## α-cristobalite SiO2(101) with 4.9 single silanols per nm², reaction O-H* + SiMe3(NEt2) → O-SiMe2(NEt2)* + CH4 (first ligand exchange), 1.63 nm² cell
r²SCAN+rVV10 results
Bader charge of the reacting O atom at the transition state: -1.59 e
Bader charge of the reacting H atom at the transition state: 0.06 e
Bader charge of the reacting Si atom at the transition state: 2.90 e
Bader charge of the reacting C atom at the transition state: -0.17 e